First-principles data

r2SCAN meta-GGA predicts that a Zn atom (neighbours O at 1.90, 1.94 and 1.98 Å; nearest metal In at 2.93 Å; 2.08 Å from the defect) at an O vacancy (charge +1; the missing O was bonded to 1 Ga and 3 Zn; nearest metals Ga at 1.9 Å, Zn at 2.1 Å, Zn at 2.8 Å, Zn at 3.1 Å and Ga at 3.3 Å) in a-InGaZnO₄ (cooling rate 3 K/ps) (remark: not checked against measurements; a learned potential made the glass; it may ionize in a larger cell; the isotropic part lacks core polarization; this form is never the stable one in HSE06) has a zinc-67 isotropic hyperfine constant of 40.0 MHz, a ⁶⁷Zn hyperfine principal value (smallest in magnitude) of 36.5 MHz, a ⁶⁷Zn hyperfine tensor eigenvalue of second-largest magnitude of 39.1 MHz and a largest-magnitude principal value of the ⁶⁷Zn hyperfine tensor of 44.6 MHz.
HSE06 on r2SCAN geometries gives a Zn atom (neighbours O at 1.91, 1.95 and 1.95 Å; nearest metal Zn at 2.77 Å; 3.96 Å from the defect) at an O vacancy holding one H (charge 0; as H on metal; the missing O was bonded to 4 Zn; nearest metals Zn at 1.8 Å, Zn at 1.8 Å, Zn at 2.2 Å, Zn at 2.7 Å and Zn at 3.3 Å) in amorphous Ga-Zn oxide (Ga:Zn = 1:5) (remark: not checked against measurements; a learned potential made the glass; it may ionize in a larger cell; the isotropic part lacks core polarization; this form is never the stable one in HSE06) a zinc-67 isotropic hyperfine constant of 193 MHz, a ⁶⁷Zn hyperfine principal value (smallest in magnitude) of 182 MHz, a ⁶⁷Zn hyperfine tensor eigenvalue of second-largest magnitude of 183 MHz and a largest-magnitude principal value of the ⁶⁷Zn hyperfine tensor of 214 MHz.